AlSc2Ti (I4/mmm, #139) | DFT-r2SCAN | mass density: 3.40 g/cm3 | energy relative to competing phases: 79 meV atom⁻¹ | E_coh: 4.30 eV per atom | DOS at EF: 0.42 per eV per atom
CuGaGeP3 (I-42d, #122) | r2SCAN+rVV10 | mass density: 4.36 g/cm3 | energy relative to competing phases: 71 meV atom⁻¹ | E_coh: 3.85 eV per atom | DOS at EF: 0.49 per eV per atom
CoS5Sb2Sr (P21, #4) | DFT-r2SCAN | mass density: 4.01 g/cm3 | energy relative to competing phases: 119 meV atom⁻¹ | E_coh: 3.67 eV per atom
AlCu5O3S (Cmc21, #36), nonmagnetic calculation | r2SCAN+rVV10 | atomic volume: 12.8 Å³/atom
Ag2S4SiZn (P1, #1) | DFT-r2SCAN | E_f: -0.62 eV per atom
BaN6Sr2Ti2V (P21/m, #11) | DFT-PBEsol | net magnetic moment μ: 0.00 Bohr magnetons per atom
MgSe4Zn3 (P-43m, #215), light: 450, lifetime: 1, gap: HSE06, bands: semilocal | a photovoltaic cell's simulation (drift-diffusion, with HSE06's gap and AMSET on r2SCAN's bands) | laser power converter efficiency at a wavelength of 450 nm: 63.0 % | Voc under 450 nm laser irradiation: 2.05 V | zero-bias spectral responsivity (SR) at a laser wavelength of 450 nm: 360 mA/W | J–V curve fill factor at a laser wavelength of 450 nm: 85 %
N3TiW (R3m, #160) | DFT-r2SCAN | net magnetic moment μ: 0.00 Bohr magnetons per atom
B6Ca2O11 (111) (P4bm, #100) | DFT-r2SCAN | E_surf: 0.71 J/m²
LiGaSe2 (Pna21) | DFT-HSE06 | E_f: -1.04 eV per atom
Co2GaAl (P-6m2) | DFT-r2SCAN | mass density: 7.16 g/cm3 | E_coh: 4.13 eV per atom | DOS at EF: 0.387 per eV per atom
CsNiCoF6 (Imma) | r2SCAN+U | mass density: 4.45 g/cm3